Calculated properties

HSE06 hybrid DFT predicts that CrWPt10 (space group I4/mmm, tetragonal) (remark: doubtful) has an enthalpy of mixing ΔH_mix from the P4/mmm end members CrPt5 and WPt5 of 6.025 meV per atom.